First-principles data

- copper aluminum sulfide (CuAlS2) (P-4m2, No. 115), (001) facet, against: water: band alignment (HSE06, as a correction to r2SCAN+rVV10) CBM energy above the H⁺/H₂ level at pH 7 (HSE06) 1.49 eV, depth of the valence band edge below the water oxidation level at pH 7 with the HSE06 hybrid functional 0.21 eV, lower of the HER and OER driving forces at pH 7 for the most stable facet (HSE06) 0.21 eV